First-principles data

rev-vdW-DF2 run on CH2CN on the Ni/Si-terminated NiSi(111) surface at an initial Si adatom coverage of 13.0 nm⁻², 1.16 nm² cell finished: minimum adsorbate–surface C–Si distance = 1.93 Å, minimum adsorbate–surface N–Si distance = 1.78 Å, adsorbate C–H bond length = 1.09 Å, C–C bond distance in the adsorbate = 1.34 Å, adsorbate C–N bond length = 1.44 Å